Q: What does PBE+D3(BJ) give for Sn3ZnO4 in Pmm2 (Pmm2 order with 45% unlike pairs)?
A: The lattice parameter along the a axis is 3.810 angstrom, the b-axis length is 7.774 angstrom, the lattice parameter c is 4.702 angstrom, the density ρ is 5.788 g/cm3 and the ⟨dNN⟩ is 2.121 angstrom.

Q: What does PBE give for purple plague (gold dialuminide) in Fm3̄m?
A: The lattice parameter along the a axis is 6.057 angstrom, the density ρ is 7.499 g/cm3, the ⟨dNN⟩ is 2.623 angstrom, the smallest first-neighbour distance of aluminum is 2.623 angstrom and the maximum first-shell bond length around aluminum is 2.623 angstrom.
As measured, it has a = 5.99 Å (C1 (fluorite or antifluorite type)) and a density of 7.71 g/cm³ (fcc, X-ray density from lattice constant).